Computed values

compound	symmetry	case	functional	ΔEf [eV per atom]
orthorhombic LaAu3S3	Fddd, #70	-	r²SCAN+rVV10	-0.9
Hf2WO7	P-1	no spin	r²SCAN+rVV10	-3.2
tetragonal Mg2ZrO3	P-4m2, #115	-	r²SCAN	-2.9
monoclinic In3Te4Br	Cm, #8	-	r²SCAN+rVV10	-0.5
Ba2GaO3	P-1	-	r²SCAN	-2.5
tetragonal Na3Fe5O12	I41/acd, #142	-	r²SCAN+U	-1.3
tetragonal WMo4Fe	P4/mmm, #123	-	r²SCAN	0.1
monoclinic LiAgF4	C2/m, #12	-	r²SCAN	-1.9
monoclinic Ru3S5F2	Pc, #7	-	r²SCAN+rVV10	-1.0
orthorhombic Zr2GeO2	Pmma, #51	-	r²SCAN	-2.5
tetragonal Mg7NiMn6O14	P4mm, #99	-	r²SCAN+U	-2.4
rhombohedral SrMgZr2N4	R-3m, #166	-	r²SCAN	-1.6
PaSb	R-3m	-	r²SCAN+rVV10	-0.6
Zn4BeO5	P21	-	r²SCAN	-1.9
tetragonal Fe2CuGe	P4/mmm, #123	-	r²SCAN	0.0
triclinic Ac2NI3	P-1, #2	-	vdW-DF-cx	-1.6